{"compound": "wurtzite AlN with Sr on 25% of the cation sites and Ti on 25% of the cation sites", "system": "stress-free, one quasi-random Al24Sr12Ti12N48 cell, single domain", "method": "DFT-r2SCAN", "remark": "the same calculation in r2SCAN+rVV10 missed its lab check", "piezoelectric constant d33 [pm/V]": 11.1, "piezoelectric constant d31 [pm/V]": -4.0, "piezoelectric constant d15 [pm/V]": -3.8, "piezoelectric constant d33,f of a clamped film (along c) [pm/V]": 7.12}
{"compound": "reaction MoH((CH3)3CN)2Cl* + H* → Mo((CH3)3CN)2Cl* + H2* on Mo(110)", "method": "r²SCAN+rVV10//rev-vdW-DF2", "remark": "the same calculation in rev-vdW-DF2 missed its lab check; a ligand is bound by another atom than usual; probably too high; only an estimate, as no saddle converged; further bonds break past the saddle", "activation barrier from the separately adsorbed reactants [eV]": 1.66}
{"compound": "Si(100)-(2×1), with one F on each dimer atom", "system": "one impact of a neutral 5 eV Cl atom, incident along the normal, on a line that passes 1.31 Å from Si 2.5 Å below the top and 0.63 Å from Si 3.9 Å below the top, slab at 0 K, depths below the host's highest atom, negative above it", "method": "r²SCAN molecular dynamics", "remark": "the total energy wasn't well conserved; one trajectory, not a mean", "gain in potential energy (at 1.3 fs) [eV]": -0.12, "gain in potential energy (at 13.2 fs) [eV]": -0.07, "gain in potential energy (at 25.3 fs) [eV]": 0.10, "gain in potential energy (at 37.6 fs) [eV]": 0.20, "gain in potential energy (at 50.1 fs) [eV]": -0.08, "gain in potential energy (at 62.2 fs) [eV]": -1.02}
{"compound": "amorphous InGaZnO4 of low density (5.24 g/cm³)", "system": "O atom (bonded to 1 In and 2 Ga; 2.54 Å from the defect) at an O vacancy (charge +2; the missing O was bonded to 2 Ga and 1 Zn; nearest metals Zn at 2.8 Å, Ga at 3.0 Å, Ga at 3.1 Å, Ga at 3.1 Å and Zn at 3.1 Å)", "method": "DFT-r2SCAN", "remark": "not checked against measurements; a learned potential made the glass; includes a lasting rearrangement of the glass; without the cell's charged background, about 0.2 eV higher per unit of positive charge; with the core hole its sign may differ", "initial-state O 1s binding-energy shift (relative to its element's mean in the defect-free film) [eV]": 0.44, "initial-state O 1s binding-energy shift (relative to the same atom without the defect) [eV]": 0.11}
{"compound": "β-Si3N4", "space_group": "P63/m", "system": "vacancy of N next to a vacancy of Si, charge 0, spin 1/2, on the N site with 3 Si at a mean 1.73 Å, about Cs symmetry, nucleus: Si with 4 N at 1.71 to 1.75 Å, 1.71 Å from the atom with the most spin, mean of 2 alike", "method": "r²SCAN on HSE06 geometries", "net spin on the atom (in its Voronoi cell) [electrons]": 0.001}
{"compound": "gaseous Ta(OMe)5⁻", "system": "doublet, anion of: pentamethoxotantalum", "method": "ωB97X-D3(BJ)", "remark": "the ion is at best metastable", "shortest Ta-O distance (center to ligand) [Å]": 1.960, "longest Ta-O distance (center to ligand) [Å]": 2.052, "smallest O-Ta-O angle [degrees]": 88, "largest O-Ta-O angle [degrees]": 178}
{"compound": "gaseous NiPr2", "system": "name: diisopropylaminyl radical", "method": "ωB97M-V//ωB97X-D3(BJ)", "remark": "not checked against measurements", "vertical ionization energy [eV]": 8.64, "adiabatic ionization energy (the cation is rearranged) [eV]": 5.09, "vertical electron affinity [eV]": 0.46, "anion vertical detachment energy [eV]": 0.86}
{"compound": "PtAl₂", "space_group": "Fm3̄m", "system": "Pt_Al–V_Al defect complex", "method": "r²SCAN + transition-state theory with r²SCAN vibrations", "remark": "this method missed its lab check on diffusion in compounds; its lowest form is 2 × Al vacancy plus Pt interstitial; a lower path may exist", "log10 of the defect's own diffusion coefficient in cm²/s at 300 °C": -16.1}